Simulation summary

The (001) facet of HfOS (P2₁3) (film thickness 8.4 Å) was studied in HSE06@PBE, where its valence band maximum below the vacuum level equals 5.78 eV.
The (001) surface of FeSe2 (Pa-3) (5.7 Å film) was studied in GGA-PBE (remark: doubtful), where its valence band maximum below the vacuum level equals 4.45 eV.
The (11-20) facet of SrGeTeS₆ (P312) (film thickness 12.7 Å) was studied in r²SCAN (remark: doubtful: the cells may differ in a second way, such as a distortion that only some of them made, so their differences needn't come from the stated change), where its valence band maximum below the vacuum level equals 6.60 eV.
The (001) facet of orthorhombic NaO₄Cl (film thickness 14.2 Å) was studied in GGA-PBEsol, where its valence band maximum below the vacuum level equals 7.62 eV.
Within WC, the (010) facet of Ge₂N₂O (Cmc2₁) (film thickness 11.7 Å) is found to have a valence band maximum below the vacuum level of 6.60 eV.
The (11-20) surface of B2AsSb (R3m) (7.2 Å film) was studied in HSE06@PBE, where its valence band maximum below the vacuum level equals 5.28 eV.
An ultrathin sheet of Sb₂S₃ (C2/m) (1L) was studied in PBEsol+D3, where its valence band maximum below the vacuum level equals 6.00 eV.
Within GGA-PBEsol, the (110) facet of theta-Al₂O₃ (film thickness 8.6 Å) is found to have a valence band maximum below the vacuum level of 6.58 eV.
Within r2SCAN+rVV10, an ultrathin sheet of TiS₂ (P-3m1) (3L) is found to have a valence band maximum below the vacuum level of 6.08 eV.
The (11-20) facet of Al₂GaP₂As (P3m1) (film thickness 3.9 Å) was studied in GGA-PBEsol, where its valence band maximum below the vacuum level equals 5.74 eV.
Within PBE+D4, the (11-20) facet of GaBP₂ (P3m1) (film thickness 7.0 Å) is found to have a valence band maximum below the vacuum level of 5.22 eV.
The (11-20) surface of RbO3Br (R3m) (12.3 Å film) was studied in r2SCAN+D3(BJ)-ATM, where its valence band maximum below the vacuum level equals 6.89 eV.
Within PBE+D3, the (11-20) facet of InGaMgO₄ (R3m) (film thickness 6.6 Å) is found to have a valence band maximum below the vacuum level of 6.03 eV.
Within SCAN, the (11-20) surface of Al4AsSb3 (R3m) (10.7 Å film) is found to have a valence band maximum below the vacuum level of 5.14 eV.
The (11-20) facet of LaYO₃ (P3m1) (film thickness 7.6 Å) was studied in GGA-PBEsol, where its valence band maximum below the vacuum level equals 4.23 eV.
The (110) facet of 3C-SiC (hydrogen-terminated film, 9.2 Å thick) was studied in GGA-PBE, where its valence band maximum below the vacuum level equals 5.11 eV.
A slab model of the (001) surface of RbBr (approx. thickness 10 Å, Ag instead of the outermost Rb) was studied in rSCAN, where its valence band maximum below the vacuum level equals 7.12 eV.
The (111) surface of cubic BaCl2 (Fm-3m) (12.8 Å film) was studied in PBE0@PBE, where its valence band maximum below the vacuum level equals 8.51 eV.
Within PBE+SOC, the (001) facet of B1 LaAs (film thickness 15.5 Å) is found to have a valence band maximum below the vacuum level of 3.67 eV.
Within HSE06@PBE, the (11-20) facet of Ga₃P₂As (P3m1) (film thickness 5.8 Å) is found to have a valence band maximum below the vacuum level of 5.62 eV.
An ultrathin sheet of BiSbS₃ was studied in AM05, where its valence band maximum below the vacuum level equals 5.90 eV.
Within HSE06@PBE, the (0001) facet of quartz (SiO₂) (P3₁21) (film thickness 7.3 Å) is found to have a valence band maximum below the vacuum level of 9.87 eV. When SiO2 (amorphous) is measured, the ionisation energy is 9.4 eV.
The (11-20) facet of Si₃CGe₂ (P3m1) (film thickness 3.6 Å) was studied in AM05, where its valence band maximum below the vacuum level equals 4.78 eV.
The (001) facet of rock-salt MgO (film thickness 12.6 Å) was studied in r²SCAN, where its valence band maximum below the vacuum level equals 5.47 eV. Measurements on MgO (Fm-3m) find an ionisation energy of 9.1 eV (UPS).